PBE0-D3(BJ)//ωB97X-D3(BJ) gives the reactant complex of the gas-phase protolysis Rh(CH2CHCH2)3 + CH3C(O)OH → Rh(CH2CHCH2)2(CH3C(O)O) + CH3CHCH2 (spin singlet) (remark: not checked against measurements) a 298 K enthalpy referenced to the isolated reactants of -29.0 kJ mol⁻¹.

ωB97M-V//ωB97X-D3(BJ) (ωB97X-V for some structures) predicts that the reactant-side complex (gas-phase protolysis, ReCl5 + N2H4 → Re(NH2NH)Cl4 + HCl) (S = 1) (remark: not checked against measurements; strong spin-orbit coupling is left out) has a 298 K enthalpy referenced to the isolated reactants of -132.2 kJ mol⁻¹.

PW6B95-D3(BJ)//ωB97X-D3(BJ) gives the product complex of the gas-phase silylation ZrF4 + SiH2Cl2 → Zr(SiHCl2)F3 + HF (singlet) (remark: not checked against measurements) a 298 K enthalpy referenced to the isolated reactants of 156.8 kJ mol⁻¹.

r2SCAN-D4//ωB97X-D3(BJ) predicts that the reactant-side complex (gas-phase protolysis, Sn(CH3O)3(CH3) + CH3OH → Sn(CH3O)4 + CH4) (spin singlet) (remark: not checked against measurements) has a 298 K enthalpy referenced to the isolated reactants of -45.4 kJ mol⁻¹.

r2SCAN-D4//ωB97X-D3(BJ) predicts that the gas-phase pre-insertion complex of SiCl(CH3)3 and SiHCl leading to CH3SiHClSiCl(CH3)CH3 (spin singlet) (remark: not checked against measurements) has a 298 K enthalpy referenced to the isolated reactants of -39.4 kJ mol⁻¹.

ωB97M-V//ωB97X-D3(BJ) predicts that the reactant-side complex (gas-phase protolysis, TaH2F3 + H2 → TaH3F2 + HF) (spin singlet) (remark: not checked against measurements) has a 298 K enthalpy referenced to the isolated reactants of -22.0 kJ mol⁻¹.

r2SCAN-D4//ωB97X-D3(BJ) gives the reactant complex of the gas-phase abstraction Ru(cod)(CO)3 + H → Ru(cyclo[CH2CH2CHCHCH2CHCHCH])(CO)3 + H2 (doublet; cod: 1,5-cyclooctadiene) (remark: not checked against measurements) a 298 K enthalpy referenced to the isolated reactants of -107.3 kJ mol⁻¹.

r2SCAN-D4//ωB97X-D3(BJ) gives the reactant complex of the gas-phase protolysis Ni(dmap)2 + CH3OH → Ni(CH3O)(dmap) + Hdmap (singlet; Hdmap: 1-dimethylamino-2-propanol, dmap: 1-dimethylamino-2-propoxide) (remark: not checked against measurements) a 298 K enthalpy referenced to the isolated reactants of -47.0 kJ mol⁻¹.

ωB97M-V//ωB97X-D3(BJ) gives the reactant-side complex (gas-phase protolysis, Pt(OH)Cl(CO)2 + H2O → Pt(OH)2(CO)2 + HCl) (spin singlet) (remark: not checked against measurements) a 298 K enthalpy referenced to the isolated reactants of -33.0 kJ mol⁻¹.

r2SCAN-D4//ωB97X-D3(BJ) gives the reactant-side complex (gas-phase protolysis, SiH(CH3)(OH)2 + H2O → SiH(OH)3 + CH4) (spin singlet) (remark: not checked against measurements) a 298 K enthalpy referenced to the isolated reactants of -27.8 kJ mol⁻¹.

ωB97M-V//ωB97X-D3(BJ) predicts that the reactant complex of the gas-phase reaction Hf(CH3CH(CH3)O)4 + SiH3NHSiH3 → Hf(CH3CH(CH3)O)3(N(SiH3)2) + CH3CH(CH3)OH (singlet; second reactant: a molecular model of an imide bridge; surface modeled: silicon nitride) (remark: not checked against measurements) has a 298 K enthalpy referenced to the isolated reactants of -64.4 kJ mol⁻¹.

ωB97M-V//ωB97X-D3(BJ) gives the product complex of the gas-phase abstraction Cu(dmap)2 + OH → Cu(CH3N(CH3)CH2C(CH3)O)(dmap) + H2O (singlet; dmap: 1-dimethylamino-2-propoxide) (remark: not checked against measurements) a 298 K enthalpy referenced to the isolated reactants of -280.7 kJ mol⁻¹.

ωB97M-V//ωB97X-D3(BJ) predicts that an intermediate of the gas-phase ligand exchange WOF4 + In(CH3)3 → WO(CH3)F3 + In(CH3)2F (singlet, with both the old and the new bonds) (remark: not checked against measurements) has a 298 K enthalpy referenced to the isolated reactants of -37.3 kJ mol⁻¹.

PW6B95-D3(BJ)//ωB97X-D3(BJ) predicts that the product complex for the gas-phase ligand-exchange reaction HfH2F2 + SiH4 → HfH3F + SiH3F (spin singlet) (remark: not checked against measurements) has a 298 K enthalpy referenced to the isolated reactants of 75.3 kJ mol⁻¹.

PW6B95-D3(BJ)//ωB97X-D3(BJ) gives the reactant complex of the gas-phase ligand exchange Rh(hfac)(CO)2 + AlH(CH3)2 → RhH(CO)2 + Al(hfac)(CH3)2 (singlet; hfac: hexafluoroacetylacetonate) (remark: not checked against measurements) a 298 K enthalpy referenced to the isolated reactants of -84.6 kJ mol⁻¹.

PBE0-D3(BJ)//ωB97X-D3(BJ) gives the reactant complex of the gas-phase protolysis Pt(acac)2 + CH3CH(CH3)OH → Pt(CH3CH(CH3)O)(acac) + Hacac (singlet; Hacac: acetylacetone (enol), acac: acetylacetonate) (remark: not checked against measurements) a 298 K enthalpy referenced to the isolated reactants of -32.3 kJ mol⁻¹.

r2SCAN-D4//ωB97X-D3(BJ) predicts that the reactant-side complex (gas-phase protolysis, Al(CH3)2Cl + PH3 → Al(CH3)(PH2)Cl + CH4) (spin singlet) (remark: not checked against measurements) has a 298 K enthalpy referenced to the isolated reactants of -52.6 kJ mol⁻¹.

r2SCAN-D4//ωB97X-D3(BJ) predicts that the reactant complex of the protolysis reaction VOCl3 + (CH3)2NNH2 → VO(CH3N(CH3)NH)Cl2 + HCl in the gas phase (spin singlet) (remark: not checked against measurements) has a 298 K enthalpy referenced to the isolated reactants of -67.8 kJ mol⁻¹.

PBE0-D3(BJ)//ωB97X-D3(BJ) predicts that the reactant-side complex (gas-phase ligand exchange, TaH2(CH3O)3 + BH3 → TaH3(CH3O)2 + BH2OCH3) (spin singlet) (remark: not checked against measurements) has a 298 K enthalpy referenced to the isolated reactants of -185.8 kJ mol⁻¹.

PBE0-D3(BJ)//ωB97X-D3(BJ) predicts that the product complex for the gas-phase ligand-exchange reaction BH(CH3)2 + AlH3 → BH2CH3 + AlH2(CH3) (spin singlet) (remark: not checked against measurements) has a 298 K enthalpy referenced to the isolated reactants of -144.3 kJ mol⁻¹.

r2SCAN-D4//ωB97X-D3(BJ) predicts that the reactant complex of the gas-phase abstraction Ni(dmap)2 + CH3 → Ni(CH3N(CH2)CH2CH(CH3)O)(dmap) + CH4 (doublet; dmap: 1-dimethylamino-2-propoxide) (remark: not checked against measurements) has a 298 K enthalpy referenced to the isolated reactants of -9.6 kJ mol⁻¹.

PW6B95-D3(BJ)//ωB97X-D3(BJ) predicts that the product complex of the gas-phase protolysis Ru(CH3)Cp(CO)2 + CH3OH → Ru(CH3O)(CH3)(CO)2 + CpH (singlet) (remark: not checked against measurements) has a 298 K enthalpy referenced to the isolated reactants of 112.1 kJ mol⁻¹.

r2SCAN-D4//ωB97X-D3(BJ) gives the reactant-side complex (gas-phase ligand exchange, GaH2(CH3) + BH3 → GaH3 + BH2CH3) (spin singlet) (remark: not checked against measurements) a 298 K enthalpy referenced to the isolated reactants of -161.6 kJ mol⁻¹.

r2SCAN-D4//ωB97X-D3(BJ) gives the reactant-side complex (gas-phase ligand exchange, Rh(CH2CHCH2)(CO)2 + Ga(CH3)3 → Rh(CH3)(CO)2 + Ga(CH2CHCH2)(CH3)2) (spin singlet) (remark: not checked against measurements) a 298 K enthalpy referenced to the isolated reactants of -49.5 kJ mol⁻¹.

r2SCAN-D4//ωB97X-D3(BJ) predicts that the product complex of the gas-phase protolysis Ta((CH3)3CN)(N(CH3)2)3 + HI → Ta((CH3)3CN)(N(CH3)2)2I + HN(CH3)2 (spin singlet) (remark: not checked against measurements) has a 298 K enthalpy referenced to the isolated reactants of -144.8 kJ mol⁻¹.

PW6B95-D3(BJ)//ωB97X-D3(BJ) gives the reactant complex of the gas-phase ligand exchange TiH2Cl2 + BH3 → TiH3Cl + BH2Cl (singlet) (remark: not checked against measurements) a 298 K enthalpy referenced to the isolated reactants of -229.7 kJ mol⁻¹.

PW6B95-D3(BJ)//ωB97X-D3(BJ) predicts that the reactant complex of the gas-phase abstraction Co(Me-amd)2 + CH3 → Co(CH3NC(CH3)NCH2)(Me-amd) + CH4 (triplet; Me-amd: N,N'-dimethylacetamidinate) (remark: not checked against measurements) has a 298 K enthalpy referenced to the isolated reactants of -72.8 kJ mol⁻¹.

PBE0-D3(BJ)//ωB97X-D3(BJ) gives the reactant complex of the gas-phase abstraction MoHCp(CO)3 + NH2 → MoCp(CO)3 + NH3 (multiplicity = 2) (remark: not checked against measurements) a 298 K enthalpy referenced to the isolated reactants of -11.1 kJ mol⁻¹.

ωB97M-V//ωB97X-D3(BJ) gives the product complex of the gas-phase ligand exchange PtF6 + SiCl4 → PtClF5 + SiCl3F (triplet) (remark: not checked against measurements; strong spin-orbit coupling is left out) a 298 K enthalpy referenced to the isolated reactants of -172.3 kJ mol⁻¹.

PW6B95-D3(BJ)//ωB97X-D3(BJ) predicts that the product-side complex in the gas-phase protolytic ligand exchange PtF6 + CH3OH → Pt(CH3O)F5 + HF (S = 1) (remark: not checked against measurements; strong spin-orbit coupling is left out) has a 298 K enthalpy referenced to the isolated reactants of -176.5 kJ mol⁻¹.

PBE0-D3(BJ)//ωB97X-D3(BJ) gives the reactant complex of the gas-phase oxidative addition MoHCp(CO)2 + SiH2Cl2 → MoH(SiH2Cl)CpCl(CO)2 (spin singlet) (remark: not checked against measurements) a 298 K enthalpy referenced to the isolated reactants of -177.3 kJ mol⁻¹.

r2SCAN-D4//ωB97X-D3(BJ) predicts that the reactant-side complex (gas-phase ligand exchange, IrH2F4 + SiH4 → IrH3F3 + SiH3F) (multiplicity = 2) (remark: not checked against measurements; a species has a lower, rearranged form; strong spin-orbit coupling is left out) has a 298 K enthalpy referenced to the isolated reactants of 49.5 kJ mol⁻¹.